Task: estimate the MACE-MPA-0 (machine-learned potential) result for the Au-Ag-Cu compound Au3AgCu2 (P4/mmm, #123).
Answer: softest optical mode frequency at q = 0 (negative if unstable) 47.99 cm-1

Q: What does MACE-MPA-0 (machine-learned potential) give for RbCs3H4Se4 (P1, #1) (remark: doubtful: it relaxed to a cell whose proportions differ from the given one's by over 8%)?
A: The mean atomic volume is 32.2 Å^3/atom.